Simulation summary

adsorbed HI on chd-precovered (1.9 nm⁻²) Ru(0001), 1.59 nm² cell, chd: 1,3-cyclohexadiene / RPBE//rev-vdW-DF2 (remark: the same calculation in rev-vdW-DF2 missed its lab check on clean surfaces) / adsorption energy E$_{ads}$ (negative = bound) 0.12 eV